Computed values

r2SCAN gives K4MgW3O12 (P-1) a G of 13.9 GPa, an elastic modulus of 35.7 GPa, a Poisson's ratio ν of 0.28, a crystal density of 4.36 g/cc, a K of 24.8 GPa and a Ranganathan–Ostoja-Starzewski anisotropy index of 1.2.